At the r²SCAN level, orthorhombic HfTiCu₂ [Pmmn, #59] shows a mean Bader atomic volume of hafnium of 15.1 Å3, a mean Bader atomic volume of titanium of 11.8 Å3 and a mean Bader atomic volume of copper of 17.6 Å3.

According to r2SCAN+rVV10, RhCuSb6 [C2/m] has a mean Bader atomic volume of rhodium of 19.9 Å3, a mean Bader atomic volume of copper of 14.8 Å3 and a mean Bader atomic volume of antimony of 27.8 Å3.

According to r²SCAN, rhombohedral K2Sn2O3 [R-3m] has a mean Bader atomic volume of potassium of 20.4 Å3, a mean Bader atomic volume of tin of 28.4 Å3 and a mean Bader atomic volume of oxygen of 17.1 Å3.

According to r²SCAN, tetragonal La₂Cu₄InGe₃ [P4̄m2, #115] has a mean Bader atomic volume of lanthanum of 21.9 Å3, a mean Bader atomic volume of copper of 15.5 Å3, a mean Bader atomic volume of indium of 20.7 Å3 and a mean Bader atomic volume of germanium of 20.7 Å3.

According to r2SCAN+rVV10, rhombohedral scandium(III) formate [R3̄c, #167] has a mean Bader atomic volume of scandium of 8.3 Å3, a mean Bader atomic volume of hydrogen of 6.0 Å3, a mean Bader atomic volume of carbon of 5.6 Å3 and a mean Bader atomic volume of oxygen of 16.0 Å3.

At the r2SCAN+U level, InPuVCl6 [P-31c] shows a mean Bader atomic volume of indium of 33.1 Å3, a mean Bader atomic volume of plutonium of 20.7 Å3, a mean Bader atomic volume of vanadium of 11.5 Å3 and a mean Bader atomic volume of chlorine of 33.4 Å3.

According to r2SCAN+U, Bi2NiGaO6 [R3] has a mean Bader atomic volume of bismuth of 16.8 Å3, a mean Bader atomic volume of nickel of 8.8 Å3, a mean Bader atomic volume of gallium of 7.1 Å3 and a mean Bader atomic volume of oxygen of 12.1 Å3.

At the r²SCAN level, W5Mo11 [Pm] shows a mean Bader atomic volume of tungsten of 16.6 Å3 and a mean Bader atomic volume of molybdenum of 15.3 Å3.